First-principles data

[rev-vdW-DF2] reaction Ni(acac)* + H* → Ni* + Hacac* on Ni(111), Hacac: acetylacetone (enol), acac: acetylacetonate (remark: the saddle is only one stage's, and another may be higher; DFT didn't follow the whole path): r(Ni···O) of the scissile bond in the transition structure = 2.44 Å, O-H separation at the saddle point for the nascent bond = 0.98 Å, ν_imag of the transition state (magnitude, slab frozen) = 53 cm^-1, q_Bader(ads) at the TS = -0.42 e, ZPE difference between transition state and initial state = 0.05 eV
[rev-vdW-DF2] the reaction Ni(acac)* + H* → Ni* + Hacac* on Ni/Si-terminated NiSi(111), Hacac: acetylacetone (enol), acac: acetylacetonate (remark: the barrier may be far too high, as the path may not begin at the reactant's lowest pose): r(Ni···O) of the scissile bond in the transition structure = 2.97 Å, O-H separation at the saddle point for the nascent bond = 1.37 Å, ν_imag of the transition state (magnitude, slab frozen) = 672 cm^-1, q_Bader(ads) at the TS = -1.03 e, ZPE difference between transition state and initial state = -0.09 eV
[rev-vdW-DF2] the reaction Ni(NO)* → Ni* + NO* on Al/Ni-terminated NiAl(110) (remark: an earlier saddle may be higher): r(Ni···O) of the scissile bond in the transition structure = 2.81 Å, ν_imag of the transition state (magnitude, slab frozen) = 38 cm^-1, q_Bader(ads) at the TS = -1.58 e, ZPE difference between transition state and initial state = -0.03 eV